Simulation summary

otherwise hydrogen-covered silicon (110) face, band of the bend of SiH bonded to three Si (2 modes per cell) at the reacting site after the step SiH3* → SiH* + H2(g) (at two bonded surface atoms (Ge-SiH3 and Ge-H)), in-plane cell area of 1.3 nm²; PBEsol (remark: not checked against measurements; the product may have lower forms; rough, from few k-points); per-cell infrared absorption intensity summed over x and y in the surface plane 350 km/mol
amorphous SiO2 with 4.1 OH per nm², band of the Si-O stretch of OH bonded to Si (mixed with the motion of the slab's own bonds; bend of OH bonded to Si; the lower in wavenumber of 2 such; 3 modes per cell) at the reacting site after the step O-H* + HfCl4 → O-HfCl3* + HCl, 1.5 nm² cell; rev-vdW-DF2 (remark: not checked against measurements; one small patch, and a learned potential made the glass; the product may have lower forms); IR intensity per cell from the dynamic dipole normal to the surface 57 km/mol